With r²SCAN, we obtain for Cl substituting for Ni at the Σ3 (112)[1-10] symmetric tilt grain boundary in CsCl-type NiAl (substituting for Ni 1.3 Å from the boundary plane, one solute atom per 0.80 nm²) (remark: not checked against measurements) a ΔE$_{seg}$ from a substitutional site in bulk NiAl (negative = attractive) of -0.62 eV.